DFT results

alpha-Al2O3 (R-3c), Si on Al's site next to interstitial H, charge -1, spin 1/2, about C3 symmetry, nucleus: Al with 6 O at 1.88 to 1.96 Å, 3.1 Å from the atom with the most spin / DD-PBE0 on HSE06 geometries (remark: the isotropic part lacks core polarization) / isotropic ²⁷Al hyperfine coupling a -5.41 MHz / axial ²⁷Al hyperfine coupling b (A∥ = a + 2b) 0.79 MHz
wurtzite AlN (P63mc), Ge on Al's site, charge 0, spin 1/2, about Cs symmetry, nucleus: Al with 4 N at 1.89 to 1.90 Å, 5.22 Å from the atom with the most spin, mean of 2 alike / HSE06 (remark: this charge is never the stable one; the isotropic part lacks core polarization) / isotropic ²⁷Al hyperfine coupling a 10.7 MHz / axial ²⁷Al hyperfine coupling b (A∥ = a + 2b) 0.40 MHz